DFT results

compound  symmetry  theory  largest clamped Pockels coefficient r [pm/V]  largest clamped n³r [pm/V]  clamped n³r over the permittivity along the field in the best direction [pm/V]
LiVMo3O12  P1  at 0 K, r²SCAN+rVV10  34.59  488.0  18.01
zinc-blende ZnTe  -  at 0 K, r²SCAN+rVV10  4.15  90.9  8.81